DFT results

Compound, Space group, System, Functional, Remark, Result, experiment
GaSb-I, -, -, AFQMC, -, cohesive energy 3.119 eV/atom, cohesive energy = 139 kcal/mol (four-coordinate structure)
MgZn₃S₂Te₂, C2, uniaxial strain ε = -0.8% along [100], r²SCAN, -, "energy relative to the unstrained cell 0.278 meV/atom; uniaxial stress, positive in tension -0.451 GPa", -
AuAlO2, Pna21, -, SevenNet-0 (machine-learned potential), -, energy of formation -1.69 eV/atom, -
Na₃LaO₃, Pm3̄m, -, r2SCAN0, -, volume 16.2 Å³/atom, -
Hf₂TiSe₆, C2/m, -, r2SCAN+D3(BJ), -, volume 24.2 Å³/atom, -
Rb₃VSe₄, I4̄3m, -, GGA-PBEsol, without LO-TO splitting, top optical phonon 363 cm-1, -
Pb₂SBr₂, R3̄m, -, HSE, -, theoretical band gap 2.18 eV, -
NbNi, P2₁/m, -, HSE, without LO-TO splitting, top optical phonon 259 cm-1, -
Cd₃HgZn₃S₇, R3m, -, Stillinger-Weber (force field), -, volume 22.6 Å³/atom, -
VN, P-62m, -, SevenNet-0 (machine-learned potential), -, lowest optical phonon at the zone centre (negative if imaginary) -123.2 cm⁻¹, -
CoCrN₂, P6₃mc, cell parameters taken from CoMoN₂, r²SCAN, -, density of states within about 0.2 eV of the Fermi level 0.324 states/eV per atom; spin polarisation near the Fermi level -35.29 %; largest spin moment on one atom 2.219 μB, -
Hf₂TiRuN₄, P2/m, -, optB86b-vdW, doubtful: it includes the strain energy of another functional's geometry, energy of formation -1.35 eV/atom, -
ZrPd₃Au₂, Cmmm, -, r²SCAN, -, lowest optical phonon at the zone centre (negative if imaginary) 81.49 cm⁻¹, -
Sr₂YScAg₄Zn₂, C222, -, GGA-PBEsol, -, bulk modulus 55 GPa, -
AgIn₃Sb₂Te₂, P4̄m2, +3% biaxial strain parallel to (001), GAM, -, volume 39.2 Å³/atom, -
NiPdZn₁₀, C2/m, -, r²SCAN, without LO-TO splitting, top optical phonon 227 cm-1, -